GaVGe₂ in No. 156 was studied in DFT (PBEsol) (remark: without LO-TO splitting), where its highest Γ-point phonon frequency equals 300 1/cm.

Within PET-OMat-S (machine-learned potential), PtNiSi in P3m1 (remark: without LO-TO splitting) is found to have a highest Γ-point phonon frequency of 364 1/cm.

Ta2Ga3 in P4/m was studied in DFT (PBE) (remark: without LO-TO splitting), where its highest Γ-point phonon frequency equals 235 1/cm.

In₂TeSe in No. 160 was studied in PET-OMat-S+D3(BJ) (machine-learned potential) (remark: without LO-TO splitting), where its highest Γ-point phonon frequency equals 207 1/cm.